DFT results

PBEsol+DMFT gives the titanium tin telluride TiSnTe4 (space group #36) a largest lasting magnetic moment of any d shell in the paramagnetic regime of 0.087 μ_B, a largest instantaneous d-shell moment m_inst of 1.592 μ_B and a quasi-particle mass in units of the bare band mass of 1.136.

PBEsol+DMFT gives the magnesium nickel antimonide MgNi4Sb2 (space group #166) a largest lasting magnetic moment of any d shell in the paramagnetic regime of 0.098 μ_B, a largest instantaneous d-shell moment m_inst of 0.987 μ_B and a quasi-particle mass in units of the bare band mass of 1.516.

PBEsol+DMFT gives FeTe5 (space group Cmmm) a largest lasting magnetic moment of any d shell in the paramagnetic regime of 1.696 μ_B and a largest instantaneous d-shell moment m_inst of 2.164 μ_B.

PBEsol+DMFT predicts that intermetallic Ba2Ni2Al (space group #71) has a largest lasting magnetic moment of any d shell in the paramagnetic regime of 0.078 μ_B, a largest instantaneous d-shell moment m_inst of 0.909 μ_B and a quasi-particle mass in units of the bare band mass of 1.231.

PBEsol+DMFT predicts that MoIrSi (space group P-62m) has a largest lasting magnetic moment of any d shell in the paramagnetic regime of 0.416 μ_B, a largest instantaneous d-shell moment m_inst of 1.827 μ_B and a quasi-particle mass in units of the bare band mass of 1.357.

PBEsol+DMFT predicts that Tl2NiCl5 (space group I4mm) has a largest lasting magnetic moment of any d shell in the paramagnetic regime of 1.023 μ_B and a largest instantaneous d-shell moment m_inst of 1.386 μ_B.

PBEsol+DMFT gives intermetallic NiAu3InBi (space group #156) a largest lasting magnetic moment of any d shell in the paramagnetic regime of 0.085 μ_B, a largest instantaneous d-shell moment m_inst of 0.949 μ_B and a quasi-particle mass in units of the bare band mass of 1.199.

PBEsol+DMFT predicts that Nb2Ir3Zn (space group P4/mmm) has a largest lasting magnetic moment of any d shell in the paramagnetic regime of 0.120 μ_B, a largest instantaneous d-shell moment m_inst of 1.708 μ_B and a quasi-particle mass in units of the bare band mass of 1.066.

PBEsol+DMFT gives the tantalum tungsten vanadium telluride Ta2WVTe8 (space group #156) a largest lasting magnetic moment of any d shell in the paramagnetic regime of 0.850 μ_B, a largest instantaneous d-shell moment m_inst of 2.037 μ_B and a quasi-particle mass in units of the bare band mass of 1.351.

PBEsol+DMFT predicts that Ca2Ni6SnC (space group R-3m) has a largest lasting magnetic moment of any d shell in the paramagnetic regime of 0.071 μ_B, a largest instantaneous d-shell moment m_inst of 0.982 μ_B and a quasi-particle mass in units of the bare band mass of 1.338.

PBEsol+DMFT gives the manganese iridium cobalt germanide MnIrCoGe (space group #216) a largest lasting magnetic moment of any d shell in the paramagnetic regime of 3.593 μ_B and a largest instantaneous d-shell moment m_inst of 3.745 μ_B.

PBEsol+DMFT gives intermetallic V3In (space group #63) a largest lasting magnetic moment of any d shell in the paramagnetic regime of 0.382 μ_B, a largest instantaneous d-shell moment m_inst of 1.990 μ_B and a quasi-particle mass in units of the bare band mass of 1.423.